First-principles data

With r²SCAN, we obtain for ScCoRuSi in F-43m a calculated band gap of 0.0 eV.

With r²SCAN+rVV10, we obtain for the (1 1 0) facet of Na$_{2}$In$_{2}$SiSe$_{6}$ in Cc (remark: perhaps lowered by a distortion) a surface energy of 0.4 J/m2.

Calculations on lithium hafnate (Li$_{2}$HfO$_{3}$) in C2/c with r²SCAN yield a density of 6.69 g/cm³, an energy above competing phases of -23 meV/atom and a cohesive energy of 6.01 eV/atom. In experiments on Li2HfO3 (Cc), the density is 6.54 g/cm³ (directly measured, not X-ray density).

Calculations on silicon monoselenide (SiSe) in P2$_{1}$/c with r²SCAN+rVV10 yield a volume of 24 Å³/atom.

With the study of a defect (r²SCAN, against HSE06's band edges), we obtain for an oxygen-site vacancy ($\mathrm{V_{O}}$) in La$_{5}$Nd$_{3}$O$_{12}$ in I2$_{1}$3 a mid-gap formation energy of an O vacancy at the oxygen-poor limit of -1.45 eV.

With r²SCAN, we obtain for magnesium aluminate (MgAl$_{2}$O$_{4}$) in R3m a density of 3.56 g/cm³, an energy above competing phases of 27 meV/atom and a cohesive energy of 6.12 eV/atom. In the lab, MgAl2O4 (Fd-3m) shows a cohesive energy of 6.101 eV per atom. In the lab, MgAl2O4 (spinel, Fd-3m) shows a density of 3.58 g/cm³.

With r²SCAN, we obtain for Ni$_{2}$InRhO$_{6}$ in R3 a density of 6.92 g/cm³, an energy above competing phases of 88 meV/atom, a cohesive energy of 4.59 eV/atom and a states at Fermi level of 0.28 per eV per atom.

Calculations on Rb$_{2}$NbO$_{3}$ in C2/m with r²SCAN yield a magnetic moment of 0.0 μB/atom.

Calculations on Mg3In2Sn3As8 in P-42m with r²SCAN+rVV10 yield a volume of 28 Å³/atom.

Calculations on Zr2Al3C4 in P63/mmc with r²SCAN yield an elongation of the equilibrium shape of 1, a flatness of the equilibrium shape of 1.16, a mean surface energy of the equilibrium shape of 2.07 J/m² and a formation energy of a 5 nm particle of -0.398 eV per atom.

With TASK, we obtain for gamma-calcium metaphosphate a calculated excess of the least direct gap over the band gap in TASK of 0.11 eV.

With r²SCAN+rVV10, we obtain for AgHg(BF$_{4}$)F$_{6}$ in R-3 a volume of 12 Å³/atom.

With r²SCAN, we obtain for BeZnSi$_{2}$As$_{4}$ in Pc a density of 4.42 g/cm³, an energy above competing phases of 14 meV/atom and a cohesive energy of 3.53 eV/atom.

With HSE, we obtain for silicon carbide (SiC) in Pbca a calculated least direct gap of 3.95 eV, a density of 3.10 g/cm³ and an energy above competing phases of 95 meV/atom. Experiment gives SiC (3C, F-43m) a smallest direct gap of 6.0 eV (298 K). Experiment gives SiC (phase not stated) a density of 3.2 g/cm³ (fibre).

With r²SCAN+rVV10, against HSE06's band edges, we obtain for Li on Mg's site in CaMgAsI in P-3m1 a defect's acceptor level, above the valence-band top of 0.38 eV, a defect's deepest level, from the nearer band edge of 0.38 eV, a peak energy of the acceptor's emission of 1.76 eV and a defect's classical barrier to capture of 1.99 eV.

Calculations on magnesium oxide (MgO) in Fm-3m with GW (G0W0@r²SCAN) yield a calculated band gap of 8.2 eV. Measurements on MgO (Fm-3m) find a band gap of 8.0 eV (NaCl type).